Hf3Ir2RhAl3 (P-62m), (10-10) surface, 12.4 Å film by HSE06 => work function 4.2 eV
Mg3Sc4Al (P4/mmm), (110) surface, 7.4 Å film by LDA => work function 3.4 eV
SnSi4C3Ge2 (Imm2), two-dimensional crystal, number of layers: 1 by r²SCAN (remark: doubtful) => work function 4.3 eV
Cu4MnSc5 (101) (P4/mmm), d_slab = 12.5 Å by HISS (remark: doubtful) => work function 3.5 eV
W4VTa (110) (P4/mmm), d_slab = 6.7 Å by HSE06 => work function 4.9 eV
Al5Fe2Ti (100) (I4/mmm), d_slab = 9.8 Å by LDA => work function 4.3 eV
Pt6Ni2Al, (001) film, about 8 Å thick (on the ordered crystal's own axes) by HSE06 (remark: doubtful) => work function 5.1 eV
Bi4Y5Se (100) (I4/m), d_slab = 19.4 Å by vdW-DF-cx => work function 3.4 eV
YB6 (Pm-3m), (110) surface, 11.5 Å film by r²SCAN+SOC => work function 5.2 eV; vs observed: YB6 (Pm-3m): work function 2.22 eV (extrapolated to 0 K; increases linearly with temperature, thermionic emission)
Sc2Ir3Ga (P-3m1), (10-10) surface, 11.5 Å film by OFR2 => work function 3.9 eV
BaMnRuP2 (I-4m2), (100) surface, 5.8 Å film by WC => work function 3.2 eV
InAu2Ni, (100)-oriented film, ~8 Å thick ({110} of the parent tetragonal lattice), outermost In replaced by Sn by r²SCAN => work function 4.7 eV
GdMg3 (110) (Fm-3m), d_slab = 7.7 Å by HSE06 (remark: not the ground state) => work function 3.6 eV
YMg4Ca5 (101) (P4/mmm), d_slab = 15.2 Å by r²SCAN => work function 3.1 eV
Mg2ScSn3 (Cmmm), (010) surface, 7.1 Å film by PBEsol (remark: doubtful) => work function 4.0 eV
Fe2WV, (110)-oriented film, approximately 8 Å thick by HSE12s => work function 4.7 eV